Crystal & Symmetry & System & Functional & Remark & Result \\
\hline
BaMnZnF6 & P312 & - & r2SCAN meta-GGA & - & maximum local spin moment 4.424 Bohr magnetons \\
CoSnCl5F & P1 & at 0.5 GPa & r2SCAN+rVV10 & - & maximum local spin moment 2.601 Bohr magnetons \\
tetragonal Cu₂FeI₄ & I4̄2m & - & PBEsol+SOC & - & maximum local spin moment 3.235 Bohr magnetons; maximum on-site orbital magnetic moment (absolute value) 0.149 Bohr magnetons \\
MnSiO3 & R-3 & +1.6% biaxial strain in the (0001) plane & r2SCAN meta-GGA & - & maximum local spin moment 4.284 Bohr magnetons; elastic strain energy 7.129 meV atom⁻¹; mean in-plane normal stress in the tension-positive convention 7.432 GPa \\
PrSeF & P4/nmm & - & mBEEF & - & maximum local spin moment 1.955 Bohr magnetons \\
cubic Ba₂ZrMnO₆ & Fm3̄m & - & MS-B86bl & not the ground state & maximum local spin moment 2.749 Bohr magnetons \\
tetragonal Sr₂CrO₂Cl₂ & I4/mmm & - & r2SCAN-L & not the ground state & maximum local spin moment 3.524 Bohr magnetons \\
trigonal Mn₂RuC₆N₆ & P3̄1m & - & DFT (PBEsol) & not the ground state & maximum local spin moment 4.240 Bohr magnetons \\